Simulation summary

With PBEsol on HSE06 geometries, we obtain for the Ga<sub>In</sub>-Mg<sub>In</sub> associate in bixbyite indium oxide (Ia-3) (charge 0, spin 1/2, on the In site with 6 O at a mean 2.18 Å and the In site with 6 O at a mean 2.19 Å, about C1 symmetry, nucleus: In with 6 O at 2.13 to 2.29 Å, 4.7 Å from the atom with the most spin) (remark: a lower, rearranged state exists) an e²Qq/h of ¹¹⁵In of -85.2 MHz and a spin density integrated over the atom's Voronoi cell of 0.004 electrons.